Relaxed structures from a DFT study of these cases:
- diethylzinc adsorbed on a full inhibitor layer of (dimethylamino)trimethylsilane (bound by SiMe3(NMe2) + H* → SiC3H9* + C2H7N; 2.7 per nm²) on amorphous Al2O3 with 7.2 OH per nm²
- the reaction O-H* + ZnEt2 → O-ZnEt* + C2H6 (ZnEt2 = diethylzinc) at a full inhibitor layer of (dimethylamino)trimethylsilane (bound by SiMe3(NMe2) + H* → SiC3H9* + C2H7N; 2.7 per nm²) on amorphous Al2O3 with 7.2 OH per nm²
- the reaction O-[C3H9Si]* + ZnEt2 → O-ZnEt* + [C3H9Si]Et (ZnEt2 = diethylzinc) at a full inhibitor layer of (dimethylamino)trimethylsilane (bound by SiMe3(NMe2) + H* → SiC3H9* + C2H7N; 2.7 per nm²) on amorphous Al2O3 with 7.2 OH per nm²
- diethylzinc adsorbed on a full inhibitor layer of (dimethylamino)trimethylsilane (bound by SiMe3(NMe2) + H* → SiC3H9* + C2H7N; 2.7 per nm²), less one molecule per cell, on amorphous Al2O3 with 7.2 OH per nm²
- the reaction O-H* + ZnEt2 → O-ZnEt* + C2H6 (ZnEt2 = diethylzinc) at a full inhibitor layer of (dimethylamino)trimethylsilane (bound by SiMe3(NMe2) + H* → SiC3H9* + C2H7N; 2.7 per nm²), less one molecule per cell, on amorphous Al2O3 with 7.2 OH per nm²
- the reaction O-[C3H9Si]* + ZnEt2 → O-ZnEt* + [C3H9Si]Et (ZnEt2 = diethylzinc) at a full inhibitor layer of (dimethylamino)trimethylsilane (bound by SiMe3(NMe2) + H* → SiC3H9* + C2H7N; 2.7 per nm²), less one molecule per cell, on amorphous Al2O3 with 7.2 OH per nm²

They can include metastable forms and reference structures, such as a clean host or a free molecule. Learned potentials proposed many of the starting structures, and made any amorphous part.

A slab (Al36C10H40O61Si2Zn), relaxed in r2SCAN+rVV10 with the first 52 atoms held:
150
Lattice="10.3634 0 0 -0.0736 10.699 0 0 0 30" pbc="T T F"
H 0.559 4.656 6
H 9.607 0.713 6.199
H 5.632 10.403 6.731
O 0.467 5.129 6.829
O 9.748 10.666 6.761
H 9.216 6.821 7.071
O 5.081 10.394 7.52
H 5.85 3.325 7.611
H 1.074 0.032 7.696
O 8.667 6.339 7.703
O 9.895 2.857 7.856
O 7.309 9.059 7.923
O 7.394 1.112 8.008
O 5.21 2.731 8.013
O 2.407 3.369 8.13
Al 9.449 4.684 8.081
Al 1.776 5.05 8.104
O 2.843 6.349 8.106
Al 8.641 10.293 8.097
O 1.708 0.529 8.281
Al 1.059 2.227 8.485
Al 5.694 1.061 8.626
O 7.882 4.029 8.639
O 9.609 8.793 8.656
Al 8.473 2.212 8.85
Al 5.698 9.097 8.78
Al 8.071 7.672 8.858
O 3.776 9.044 9.201
Al 3.864 3.176 9.336
O 0.419 4.942 9.326
O 9.387 0.712 9.424
Al 3.141 7.388 9.432
O 4.031 1.361 9.509
O 6.329 7.542 9.528
Al 2.936 10.63 9.5
O 5.972 10.427 9.972
Al 6.879 4.149 10.114
O 0.801 2.328 10.245
O 5.134 4.168 10.174
Al 10.305 8.272 10.16
O 1.593 7.613 10.329
O 9.011 7.104 10.36
O 7.605 2.534 10.503
O 2.728 4.054 10.619
Al 0.226 0.58 10.739
O 4.096 6.629 10.674
Al 0.954 4.024 10.781
O 1.936 10.629 10.955
O 7.274 5.504 11.122
Al 5.875 6.843 11.183
O 9.971 9.604 11.252
Al 4.009 4.947 11.604
Al 8.889 5.929 11.698
Al 5.925 10.143 11.669
O 10.068 4.557 11.961
Al 8.061 1.793 12.066
Al 1.974 7.27 12.074
O 9.797 1.351 12.203
O 6.336 8.425 12.193
O 7.148 0.396 12.482
O 2.462 5.642 12.558
O 5.229 5.952 12.609
O 4.418 10.551 12.578
O 0.264 7.45 12.679
Al 2.54 10.379 12.693
O 4.495 3.573 12.813
Al 10.062 9.157 12.901
O 2.743 8.515 13.057
O 7.6 3.057 13.186
O 2.299 1.418 13.322
O 8.623 5.936 13.507
O 0.877 10.225 13.537
Al 0.386 1.223 13.727
Al 3.498 2.539 13.799
Al 6.011 3.28 13.814
Al 9.71 4.357 13.827
Al 7.041 8.54 13.853
O 8.797 8.633 13.983
Al 5.097 0.108 14.26
Al 2.253 5.378 14.286
Al 5.142 6.135 14.304
O 0.226 2.896 14.379
Al 9.944 7.061 14.446
O 5.018 1.864 14.534
O 0.558 5.545 14.545
H 1.6 3.331 14.832
O 2.57 3.704 14.801
O 6.486 7.153 14.789
O 6.531 10 14.799
O 6.039 4.703 14.903
O 3.493 6.533 14.861
Al 2.836 8.317 14.925
O 9.424 0.846 14.963
Al 7.639 5.63 15.078
O 3.713 9.921 15.067
O 0.985 8.065 15.209
O 8.652 4.175 15.344
Al 8.044 0.005 15.65
Al 9.245 2.531 15.767
O 8.844 6.765 15.941
H 0.727 8.537 16.011
O 7.595 1.663 16.259
H 8.505 7.601 16.309
O 3.101 8.297 16.773
H 6.923 1.961 16.876
O 8.361 9.549 16.883
H 0.673 5.641 17.122
Zn 3.925 9.998 17.052
O 10.172 2.583 17.225
H 5.361 3.701 17.163
H 2.179 4.712 17.291
H 4.937 6.157 17.336
H 2.942 7.537 17.335
H 0.765 0.146 17.541
H 6.639 5.851 17.695
C 1.271 5.038 17.809
H 1.091 9.124 17.815
H 4.308 1.56 18.016
C 5.615 5.664 18.037
H 5.803 0.653 18.084
C 5.32 4.175 18.147
C 0.528 9.981 18.193
C 4.728 0.586 18.283
Si 0.282 3.56 18.428
Si 9.063 9.615 18.369
H 4.322 3.999 18.555
H 9.334 7.158 18.602
H 8.487 4.748 18.674
H 1.57 5.662 18.659
H 6.035 3.676 18.806
H 8.444 1.219 18.929
H 5.518 6.166 19.003
H 2.221 2.157 19.076
C 8.852 7.95 19.18
H 0.965 10.221 19.167
H 7.795 7.687 19.283
C 8.364 0.248 19.423
C 9.157 4.216 19.357
H 7.312 0.048 19.634
C 1.373 2.6 19.605
C 4.501 0.291 19.767
H 8.59 3.407 19.824
H 3.437 0.23 20.008
H 0.82 1.787 20.083
H 9.443 4.918 20.143
H 4.879 10.04 20.064
H 9.291 7.942 20.181
H 8.883 0.323 20.383
H 4.931 1.07 20.405
H 1.772 3.241 20.396

A slab (Al36C8H34O61Si2Zn), relaxed in r2SCAN+rVV10 with the first 52 atoms held:
142
Lattice="10.3634 0 0 -0.0736 10.699 0 0 0 30" pbc="T T F"
H 0.559 4.656 6
H 9.607 0.713 6.199
H 5.632 10.403 6.731
O 0.467 5.129 6.829
O 9.748 10.666 6.761
H 9.216 6.821 7.071
O 5.081 10.394 7.52
H 5.85 3.325 7.611
H 1.074 0.032 7.696
O 8.667 6.339 7.703
O 9.895 2.857 7.856
O 7.309 9.059 7.923
O 7.394 1.112 8.008
O 5.21 2.731 8.013
O 2.407 3.369 8.13
Al 9.449 4.684 8.081
Al 1.776 5.05 8.104
O 2.843 6.349 8.106
Al 8.641 10.293 8.097
O 1.708 0.529 8.281
Al 1.059 2.227 8.485
Al 5.694 1.061 8.626
O 7.882 4.029 8.639
O 9.609 8.793 8.656
Al 8.473 2.212 8.85
Al 5.698 9.097 8.78
Al 8.071 7.672 8.858
O 3.776 9.044 9.201
Al 3.864 3.176 9.336
O 0.419 4.942 9.326
O 9.387 0.712 9.424
Al 3.141 7.388 9.432
O 4.031 1.361 9.509
O 6.329 7.542 9.528
Al 2.936 10.63 9.5
O 5.972 10.427 9.972
Al 6.879 4.149 10.114
O 0.801 2.328 10.245
O 5.134 4.168 10.174
Al 10.305 8.272 10.16
O 1.593 7.613 10.329
O 9.011 7.104 10.36
O 7.605 2.534 10.503
O 2.728 4.054 10.619
Al 0.226 0.58 10.739
O 4.096 6.629 10.674
Al 0.954 4.024 10.781
O 1.936 10.629 10.955
O 7.274 5.504 11.122
Al 5.875 6.843 11.183
O 9.971 9.604 11.252
Al 4.009 4.947 11.604
Al 8.889 5.929 11.697
Al 5.925 10.141 11.667
O 10.069 4.559 11.961
Al 8.056 1.794 12.068
Al 1.974 7.271 12.075
O 9.793 1.352 12.2
O 6.337 8.424 12.19
O 7.142 0.398 12.486
O 2.463 5.644 12.561
O 5.23 5.953 12.612
O 4.418 10.551 12.568
O 0.264 7.451 12.68
Al 2.542 10.38 12.695
O 4.491 3.58 12.819
Al 10.062 9.158 12.901
O 2.744 8.515 13.057
O 7.59 3.059 13.185
O 2.296 1.423 13.316
O 8.624 5.938 13.505
O 0.878 10.226 13.536
Al 0.386 1.224 13.721
Al 3.493 2.542 13.799
Al 6.006 3.284 13.822
Al 9.716 4.36 13.827
Al 7.039 8.535 13.851
O 8.795 8.636 13.982
Al 5.1 0.112 14.247
Al 2.254 5.382 14.29
Al 5.138 6.135 14.309
O 0.223 2.895 14.376
Al 9.943 7.064 14.448
O 5.014 1.865 14.531
O 0.559 5.548 14.548
H 1.602 3.334 14.84
O 2.569 3.707 14.806
O 6.485 7.15 14.79
O 6.523 9.992 14.796
O 9.421 0.842 14.95
O 6.033 4.705 14.921
O 3.489 6.541 14.867
Al 2.834 8.327 14.925
O 3.695 9.946 15.046
Al 7.64 5.629 15.07
O 0.982 8.069 15.213
O 8.65 4.174 15.336
Al 7.971 10.694 15.636
Al 9.233 2.524 15.752
O 8.841 6.762 15.937
H 0.715 8.562 15.999
O 7.581 1.652 16.235
H 8.505 7.597 16.31
H 6.896 1.946 16.837
O 3.108 8.339 16.768
O 8.372 9.54 16.866
Zn 3.863 10.084 17.027
H 0.647 5.614 17.112
O 10.145 2.566 17.218
H 2.937 7.594 17.347
H 2.12 4.675 17.445
H 0.712 0.256 17.596
H 1.106 9.239 17.792
C 1.175 5.03 17.87
H 4.209 1.664 17.997
H 5.707 0.758 18.089
C 0.509 10.056 18.207
C 4.628 0.688 18.266
Si 0.118 3.581 18.437
H 8.322 4.791 18.399
Si 9.061 9.608 18.359
H 9.451 7.164 18.562
H 1.407 5.684 18.718
H 8.334 1.167 18.966
C 8.917 7.922 19.139
C 8.89 4.254 19.164
H 7.874 7.602 19.215
H 0.931 10.268 19.195
H 1.989 2.235 19.339
C 8.282 0.179 19.427
H 8.26 3.449 19.551
H 7.159 10.628 19.594
C 4.377 0.38 19.745
C 1.072 2.661 19.756
H 3.311 0.33 19.97
H 9.074 4.953 19.983
H 4.739 10.121 20.036
H 9.334 7.923 20.15
H 0.485 1.841 20.175
H 8.763 0.246 20.406
H 4.81 1.145 20.397
H 1.358 3.323 20.578

A slab (Al36C6H30O61Si2), relaxed in r2SCAN+rVV10 with the first 52 atoms held:
135
Lattice="10.3634 0 0 -0.0736 10.699 0 0 0 27.5" pbc="T T F"
H 0.559 4.656 6
H 9.607 0.713 6.199
H 5.632 10.403 6.731
O 0.467 5.129 6.829
O 9.748 10.666 6.761
H 9.216 6.821 7.071
O 5.081 10.394 7.52
H 5.85 3.325 7.611
H 1.074 0.032 7.696
O 8.667 6.339 7.703
O 9.895 2.857 7.856
O 7.309 9.059 7.923
O 7.394 1.112 8.008
O 5.21 2.731 8.013
O 2.407 3.369 8.13
Al 9.449 4.684 8.081
Al 1.776 5.05 8.104
O 2.843 6.349 8.106
Al 8.641 10.293 8.097
O 1.708 0.529 8.281
Al 1.059 2.227 8.485
Al 5.694 1.061 8.626
O 7.882 4.029 8.639
O 9.609 8.793 8.656
Al 8.473 2.212 8.85
Al 5.698 9.097 8.78
Al 8.071 7.672 8.858
O 3.776 9.044 9.201
Al 3.864 3.176 9.336
O 0.419 4.942 9.326
O 9.387 0.712 9.424
Al 3.141 7.388 9.432
O 4.031 1.361 9.509
O 6.329 7.542 9.528
Al 2.936 10.63 9.5
O 5.972 10.427 9.972
Al 6.879 4.149 10.114
O 0.801 2.328 10.245
O 5.134 4.168 10.174
Al 10.305 8.272 10.16
O 1.593 7.613 10.329
O 9.011 7.104 10.36
O 7.605 2.534 10.503
O 2.728 4.054 10.619
Al 0.226 0.58 10.739
O 4.096 6.629 10.674
Al 0.954 4.024 10.781
O 1.936 10.629 10.955
O 7.274 5.504 11.122
Al 5.875 6.843 11.183
O 9.971 9.604 11.252
Al 4.009 4.947 11.604
Al 5.879 10.122 11.641
Al 8.893 5.927 11.702
O 10.065 4.55 11.953
Al 8.006 1.817 12.091
Al 1.993 7.276 12.082
O 9.727 1.312 12.203
O 6.369 8.455 12.197
O 4.38 10.545 12.5
O 6.87 0.558 12.58
O 2.479 5.65 12.568
O 5.236 5.975 12.621
O 0.28 7.434 12.668
Al 2.546 10.395 12.687
O 4.495 3.598 12.803
Al 10.098 9.138 12.902
O 2.745 8.53 13.072
O 7.607 3.122 13.175
O 2.299 1.438 13.298
O 8.623 5.927 13.508
O 0.889 10.236 13.527
Al 0.374 1.222 13.716
Al 3.507 2.546 13.788
Al 6.013 3.342 13.807
Al 9.699 4.342 13.824
Al 7.071 8.522 13.878
Al 5.357 0.234 14.039
O 8.823 8.612 13.963
Al 2.259 5.395 14.303
Al 5.142 6.158 14.324
O 0.22 2.886 14.36
Al 9.957 7.045 14.448
O 5.058 1.914 14.497
O 0.556 5.522 14.535
H 1.621 3.336 14.832
O 2.581 3.709 14.792
O 6.502 7.154 14.806
O 6.623 10.004 14.791
O 9.426 0.836 14.949
O 6.036 4.726 14.928
O 3.498 6.553 14.88
Al 2.85 8.344 14.946
O 3.886 10 14.908
Al 7.652 5.623 15.091
O 0.986 8.044 15.187
O 8.651 4.154 15.353
Al 8.035 10.663 15.701
Al 9.269 2.514 15.78
O 8.859 6.75 15.941
H 3.901 10.082 15.878
H 0.812 8.382 16.076
O 7.644 1.611 16.33
H 8.536 7.602 16.292
O 3.058 8.605 16.692
O 8.407 9.443 16.859
H 0.957 5.508 17.048
H 7.094 1.864 17.072
O 10.225 2.558 17.212
H 2.908 7.887 17.307
H 2.381 4.496 17.38
C 1.463 4.907 17.809
H 8.664 4.963 18.347
H 0.107 7.669 18.281
Si 0.312 3.552 18.413
H 0.71 9.334 18.419
Si 8.589 9.254 18.483
H 1.744 5.567 18.635
H 7.498 7.026 18.579
H 6.322 8.322 18.821
C -0.041 8.629 18.786
H 8.988 0.972 18.897
C 9.159 4.384 19.133
C 7.338 7.995 19.058
C 8.372 0.186 19.342
H 7.322 0.487 19.269
H 2.059 2.037 19.294
H 8.443 3.655 19.522
C 1.2 2.558 19.724
H 0.154 8.464 19.849
H 9.403 5.075 19.945
H 7.394 7.833 20.138
H 0.548 1.803 20.168
H 8.615 0.126 20.407
H 1.568 3.197 20.531

A slab (Al36C10H40O61Si2Zn), relaxed in r2SCAN+rVV10 with the first 52 atoms held:
150
Lattice="10.3634 0 0 -0.0736 10.699 0 0 0 30" pbc="T T F"
H 0.559 4.656 6
H 9.607 0.713 6.199
H 5.632 10.403 6.731
O 0.467 5.129 6.829
O 9.748 10.666 6.761
H 9.216 6.821 7.071
O 5.081 10.394 7.52
H 5.85 3.325 7.611
H 1.074 0.032 7.696
O 8.667 6.339 7.703
O 9.895 2.857 7.856
O 7.309 9.059 7.923
O 7.394 1.112 8.008
O 5.21 2.731 8.013
O 2.407 3.369 8.13
Al 9.449 4.684 8.081
Al 1.776 5.05 8.104
O 2.843 6.349 8.106
Al 8.641 10.293 8.097
O 1.708 0.529 8.281
Al 1.059 2.227 8.485
Al 5.694 1.061 8.626
O 7.882 4.029 8.639
O 9.609 8.793 8.656
Al 8.473 2.212 8.85
Al 5.698 9.097 8.78
Al 8.071 7.672 8.858
O 3.776 9.044 9.201
Al 3.864 3.176 9.336
O 0.419 4.942 9.326
O 9.387 0.712 9.424
Al 3.141 7.388 9.432
O 4.031 1.361 9.509
O 6.329 7.542 9.528
Al 2.936 10.63 9.5
O 5.972 10.427 9.972
Al 6.879 4.149 10.114
O 0.801 2.328 10.245
O 5.134 4.168 10.174
Al 10.305 8.272 10.16
O 1.593 7.613 10.329
O 9.011 7.104 10.36
O 7.605 2.534 10.503
O 2.728 4.054 10.619
Al 0.226 0.58 10.739
O 4.096 6.629 10.674
Al 0.954 4.024 10.781
O 1.936 10.629 10.955
O 7.274 5.504 11.122
Al 5.875 6.843 11.183
O 9.971 9.604 11.252
Al 4.009 4.947 11.604
Al 5.879 10.119 11.639
Al 8.895 5.929 11.707
O 10.068 4.553 11.957
Al 8.004 1.82 12.093
Al 1.987 7.272 12.081
O 9.726 1.32 12.194
O 6.369 8.453 12.198
O 4.378 10.54 12.494
O 6.865 0.561 12.579
O 2.48 5.65 12.572
O 5.235 5.976 12.623
O 0.273 7.425 12.662
Al 2.545 10.393 12.684
O 4.494 3.6 12.806
Al 10.098 9.131 12.902
O 2.735 8.53 13.07
O 7.606 3.127 13.173
O 2.304 1.433 13.304
O 8.624 5.922 13.517
O 0.884 10.238 13.524
Al 0.368 1.223 13.704
Al 3.505 2.55 13.795
Al 6.013 3.341 13.808
Al 9.703 4.344 13.832
Al 7.072 8.517 13.88
Al 5.361 0.232 14.029
O 8.822 8.604 13.962
O 0.25 2.893 14.35
Al 2.262 5.396 14.307
Al 5.145 6.159 14.326
O 5.058 1.91 14.494
O 0.56 5.526 14.548
Al 9.951 7.043 14.454
H 1.572 3.336 14.754
O 2.564 3.707 14.792
O 6.505 7.15 14.811
O 6.622 10 14.784
O 9.402 0.853 14.908
O 6.036 4.723 14.935
O 3.499 6.562 14.884
Al 2.842 8.349 14.946
O 3.915 9.966 14.9
Al 7.656 5.615 15.105
O 0.974 8.052 15.179
O 8.663 4.147 15.359
Al 8.023 10.687 15.682
Al 9.27 2.509 15.809
H 3.938 10.042 15.872
O 8.858 6.75 15.951
H 0.78 8.451 16.037
O 7.617 1.63 16.298
H 8.534 7.599 16.306
H 3.734 1.109 16.699
O 3.013 8.653 16.693
O 8.422 9.491 16.855
H 7.021 1.894 17
O 10.23 2.435 17.228
H 4.444 3.417 17.24
H 2.787 7.984 17.339
Zn 1.562 2.027 17.42
H 1.094 5.762 17.431
H 2.869 5.859 17.381
C 3.401 1.542 17.647
H 2.069 4.331 17.669
C 2.017 5.402 17.894
C 4.352 2.674 18.036
H 5.36 2.293 18.25
H 3.435 0.729 18.38
H 0.084 7.815 18.353
Si 8.528 9.368 18.49
H 9.43 4.577 18.555
H 7.376 7.162 18.568
H 0.643 9.484 18.552
H 6.238 8.498 18.749
H 8.93 1.1 18.88
H 4.029 3.201 18.936
C 10.252 8.758 18.874
C 7.231 8.139 19.036
H 7.249 0.625 19.19
C 8.293 0.319 19.306
C 2.042 5.661 19.401
H 9.132 6.065 19.479
C 9.402 5.011 19.559
H 1.957 6.737 19.593
H 0.629 2.416 19.688
H 3.014 5.368 19.816
H 0.04 8.577 19.942
H 8.61 4.505 20.119
H 7.232 7.987 20.118
H 8.49 0.263 20.381
Si 0.694 4.793 20.396
C 1.053 2.952 20.542
H 2.119 2.725 20.612
H 0.572 2.54 21.434
C 0.675 5.551 22.11
H 0.441 6.618 22.069
H 1.644 5.445 22.604
H 10.289 5.073 22.746

A slab (Al36C5H26O61SiZn), relaxed in r2SCAN+rVV10 with the first 52 atoms held:
130
Lattice="10.3634 0 0 -0.0736 10.699 0 0 0 30" pbc="T T F"
H 0.559 4.656 6
H 9.607 0.713 6.199
H 5.632 10.403 6.731
O 0.467 5.129 6.829
O 9.748 10.666 6.761
H 9.216 6.821 7.071
O 5.081 10.394 7.52
H 5.85 3.325 7.611
H 1.074 0.032 7.696
O 8.667 6.339 7.703
O 9.895 2.857 7.856
O 7.309 9.059 7.923
O 7.394 1.112 8.008
O 5.21 2.731 8.013
O 2.407 3.369 8.13
Al 9.449 4.684 8.081
Al 1.776 5.05 8.104
O 2.843 6.349 8.106
Al 8.641 10.293 8.097
O 1.708 0.529 8.281
Al 1.059 2.227 8.485
Al 5.694 1.061 8.626
O 7.882 4.029 8.639
O 9.609 8.793 8.656
Al 8.473 2.212 8.85
Al 5.698 9.097 8.78
Al 8.071 7.672 8.858
O 3.776 9.044 9.201
Al 3.864 3.176 9.336
O 0.419 4.942 9.326
O 9.387 0.712 9.424
Al 3.141 7.388 9.432
O 4.031 1.361 9.509
O 6.329 7.542 9.528
Al 2.936 10.63 9.5
O 5.972 10.427 9.972
Al 6.879 4.149 10.114
O 0.801 2.328 10.245
O 5.134 4.168 10.174
Al 10.305 8.272 10.16
O 1.593 7.613 10.329
O 9.011 7.104 10.36
O 7.605 2.534 10.503
O 2.728 4.054 10.619
Al 0.226 0.58 10.739
O 4.096 6.629 10.674
Al 0.954 4.024 10.781
O 1.936 10.629 10.955
O 7.274 5.504 11.122
Al 5.875 6.843 11.183
O 9.971 9.604 11.252
Al 4.009 4.947 11.604
Al 5.881 10.12 11.639
Al 8.893 5.926 11.704
O 10.07 4.554 11.959
Al 8.004 1.819 12.092
Al 1.993 7.278 12.081
O 9.725 1.316 12.199
O 6.372 8.452 12.195
O 4.38 10.544 12.488
O 6.868 0.559 12.579
O 2.476 5.652 12.567
O 5.234 5.979 12.623
O 0.284 7.437 12.678
Al 2.548 10.398 12.69
O 4.492 3.604 12.803
Al 10.097 9.139 12.903
O 2.749 8.529 13.072
O 7.599 3.125 13.17
O 2.295 1.442 13.287
O 8.631 5.932 13.512
O 0.887 10.238 13.53
Al 0.367 1.222 13.713
Al 3.501 2.55 13.784
Al 6.009 3.344 13.809
Al 9.702 4.345 13.833
Al 7.071 8.52 13.876
Al 5.353 0.242 14.026
O 8.823 8.617 13.97
Al 2.263 5.392 14.299
Al 5.142 6.159 14.327
O 0.239 2.89 14.36
O 5.051 1.918 14.492
Al 9.963 7.048 14.459
O 0.562 5.523 14.563
H 1.569 3.325 14.749
O 2.558 3.703 14.781
O 6.505 7.153 14.805
O 6.605 9.998 14.782
O 9.399 0.847 14.92
O 6.034 4.728 14.932
O 3.496 6.554 14.886
Al 2.855 8.353 14.942
O 3.861 10.031 14.883
Al 7.653 5.624 15.092
O 0.993 8.053 15.199
O 8.648 4.15 15.343
Al 8.022 10.666 15.683
Al 9.242 2.506 15.808
O 8.864 6.751 15.946
H 3.86 10.125 15.852
H 0.802 8.439 16.063
O 7.602 1.607 16.307
H 8.547 7.607 16.294
O 3.098 8.637 16.678
O 8.38 9.454 16.861
H 7.125 1.822 17.109
O 10.139 2.503 17.267
H 2.964 7.94 17.319
H 3.197 4.807 17.418
Zn 1.07 3.584 17.718
H 5.694 8.433 17.93
H 1.499 6.628 17.981
H 6.789 7.061 18.119
C 2.509 4.714 18.264
Si 8.008 9.196 18.442
C 6.534 8.048 18.517
C 2.073 6.099 18.747
H 9.702 7.437 18.753
H 6.708 0.503 18.944
H 2.933 6.723 19.021
H 8.444 0.873 19.059
H 3.072 4.202 19.051
C 9.481 8.387 19.245
H 0.007 9.018 19.171
C 7.678 0.121 19.274
H 6.189 7.902 19.544
H 1.432 6.046 19.628
H 9.306 8.177 20.303
H 7.616 0.003 20.359
